Simulation summary

PBEsol predicts that interstitial S at the asymmetric 70° grain boundary (10 -6 -4 1)/(8 -6 -2 -9) in hcp Ru (site ranked 25 of 76 from the most stable by a learned potential, 0.99 solute atoms per nm²) (remark: not checked against measurements) has a segregation energy relative to the most stable bulk Ru site (negative = bound) of -1.77 eV.